formula	system	method	remark	XPS chemical shift ΔE_b of the In 3d level relative to its mean in the defect-free film [eV]
amorphous indium gallium zinc oxide with an atomic ratio of In:Ga:Zn = 3:2:1	In atom (with a share of the trapped electrons; neighbours O at 2.19, 2.20, 2.25, 2.33 and 2.50 Å; nearest metal In at 2.95 Å; 2.49 Å from the defect) at an O vacancy holding one H (charge -1; as H on metal; the missing O was bonded to 1 In, 1 Ga and 1 Zn; nearest metals In at 1.9 Å, Ga at 2.0 Å, Zn at 2.4 Å, In at 2.5 Å and Ga at 3.0 Å)	HSE06 ΔSCF on r2SCAN geometries	not checked against measurements; a learned potential made the glass; it may ionize in a larger cell; metals trap two of the electrons, and in HSE06 such forms are almost never as stable as charge +1; includes a lasting rearrangement of the glass; without the cell's charged background, about 0.2 eV higher per unit of positive charge	-0.25
amorphous In-Ga-Zn oxide (In:Ga:Zn = 3:1:1)	In atom (neighbours O at 2.10, 2.11, 2.20 and 2.21 Å; H at 1.82 Å; nearest metal In at 3.24 Å; 1.82 Å from the defect) at an O vacancy with one H 3.9 Å away (charge +1; as H on metal; the missing O was bonded to 1 In and 3 Zn; the metals nearest to the vacant site are Zn at 2.0 Å, Zn at 2.1 Å, Zn at 2.4 Å, In at 2.5 Å and In at 3.0 Å)	r2SCAN ΔSCF	not checked against measurements; a learned potential made the glass; without the cell's charged background, about 0.2 eV higher per unit of positive charge	0.23
a-In-Ga-O (cation ratio In:Ga = 3:1)	In atom (neighbours O at 2.07, 2.15, 2.19, 2.29 and 2.32 Å; H at 1.86 Å; nearest metal In at 3.13 Å; 1.86 Å from the defect) at an O vacancy with one H 3.2 Å away (charge -1; as H on metal; the missing O was bonded to 4 In; the metals nearest to the vacant site are In at 1.8 Å, In at 1.8 Å, In at 2.4 Å, In at 3.8 Å and In at 3.8 Å)	r2SCAN ΔSCF	not checked against measurements; a learned potential made the glass; metals trap two of the electrons, and in HSE06 such forms are almost never as stable as charge +1; without the cell's charged background, about 0.2 eV higher per unit of positive charge	-0.42
a-In-Zn-O (cation ratio In:Zn = 2:1)	In atom (neighbours O at 2.06, 2.12, 2.16, 2.29 and 2.38 Å; H at 1.87 Å; nearest metal In at 3.23 Å; 1.87 Å from the defect) at an O vacancy holding one H (charge +1; as H on metal; the missing O was bonded to 4 In; nearest metals In at 1.9 Å, In at 2.1 Å, In at 2.4 Å, In at 2.6 Å and In at 3.3 Å)	LAK ΔSCF on r2SCAN geometries	not checked against measurements; a learned potential made the glass; without the cell's charged background, about 0.2 eV higher per unit of positive charge	-0.42
a-In-Ga-O (cation ratio In:Ga = 2:1)	In atom (with a share of the trapped electrons; neighbours O at 2.08, 2.11, 2.50 and 2.56 Å; nearest metal In at 2.97 Å; 1.64 Å from the defect) at an O vacancy (charge 0; the missing O was bonded to 4 In; nearest metals In at 1.6 Å, In at 2.2 Å, In at 2.2 Å, In at 2.6 Å and In at 3.6 Å)	LAK ΔSCF on r2SCAN geometries	not checked against measurements; a learned potential made the glass	-0.25
amorphous In-Ga oxide (In:Ga = 1:1)	In atom (neighbours O at 2.09, 2.14, 2.19, 2.26, 2.34 and 2.52 Å; nearest metal In at 3.13 Å; 2.22 Å from the defect) at an O vacancy (charge +2; the missing O was bonded to 4 In; nearest metals In at 2.1 Å, In at 2.2 Å, In at 2.2 Å, In at 2.2 Å and Ga at 3.4 Å)	HSE06 ΔSCF on r2SCAN geometries	not checked against measurements; a learned potential made the glass; without the cell's charged background, about 0.2 eV higher per unit of positive charge	0.43
low-density amorphous structure of InGaZnO4 at 5.53 grams per cubic centimetre	In atom (with a share of the trapped electrons; neighbours O at 2.09, 2.10 and 2.18 Å; nearest metal In at 2.81 Å; 2.47 Å from the defect) at an O vacancy holding one H (charge -1; as H on metal; the missing O was bonded to 3 In and 1 Zn; nearest metals Zn at 2.1 Å, In at 2.3 Å, In at 2.5 Å, In at 2.5 Å and In at 2.8 Å)	HSE06 ΔSCF on r2SCAN geometries	not checked against measurements; a learned potential made the glass; it may ionize in a larger cell; metals trap two of the electrons, and in HSE06 such forms are almost never as stable as charge +1; without the cell's charged background, about 0.2 eV higher per unit of positive charge	-0.60